Calculated properties

Formula; Space group; System; Theory; ²⁷Al quadrupolar coupling constant [MHz]; Local spin population from Voronoi analysis [electrons]
wurtzite AlN; P63mc; Hf on Al's site next to Sc on Al's site, charge 0, spin 1/2, about C1 symmetry, nucleus: Al with 4 N at 1.88 to 1.89 Å, 5.4 Å from the atom with the most spin; PBEsol on HSE06 geometries; 1.81; 0.006
α-alumina; -; point defect Irᵢ, charge +2, spin 1/2, about Ci symmetry, nucleus: Al with 6 O at 1.81 to 2.09 Å, 2.87 Å from the atom with the most spin, mean of 2 alike; r2SCAN on HSE06 geometries; 2.77; -0.001